Cl8 Ti1 Zr1 [P2] was studied in r2SCAN (remark: doubtful: it includes the strain energy of another functional's geometry), where its energy of mixing ΔE_mix (reference states: ZrCl₄ and TiCl₄, both in space group P2/c) equals 1.900 meV/atom.